Computed values

With OFR2, we obtain for Co2Si (Fm-3m) (-2% biaxial strain in the (001) plane) a density of states within about 0.2 eV of the Fermi level of 1.330 states/eV per atom, a mean Fermi velocity of 3.177 10⁵ m/s, a spin polarisation near the Fermi level of -31.11 %, a largest spin moment on one atom of 0.202 μB, an energy relative to the unstrained cell of 9.716 meV/atom and a mean in-plane stress, positive in tension of -6.443 GPa.